1. α-cristobalite SiO2(101) with a surface fluorine density of 4.9 nm⁻², etch step (*O)3SiF + HF(g) + H2O(g) → (*O)2SiF2 + *OH + H2O(g) (HF breaking the Si-O back bond, with H2O as the proton's relay), supercell cross-section 1.63 nm²: RPBE//r²SCAN+rVV10 (remark: r2SCAN+rVV10 missed its lab check on barriers; a better way to the gas may need less; a lower path may exist) ΔE_overall (maximum of later-state minus earlier-state energy, incl. desorption) 1.22 eV